## B$_3$N$_2$P (space group I$\bar{4}$m2, no. 119), (110) plane strained biaxially by +0.75%
GGA-PBEsol results
remark: without LO-TO splitting
top optical phonon: 1023 cm⁻¹

## ordered Ge$_{0.5}$Si$_{0.5}$C (space group P$\bar{4}$m2, no. 115), +2.4% biaxial strain in (001), no Poisson relaxation
GGA-PBEsol results
energy relative to the unstrained cell: 18.27 meV/atom
mean in-plane stress, positive in tension: 10.56 GPa

## Ba$_2$AlTaO$_6$ (space group Fm$\bar{3}$m, no. 225)
DFT-LDA results
hole mass (harmonic mean over directions): 1.134 m_e

## CdI2-type VI$_2$, +1.5% [1$\bar{1}$00] uniaxial strain
r²SCAN+D3(BJ) results
lowest optical phonon at the zone centre (negative if imaginary): 89.45 cm⁻¹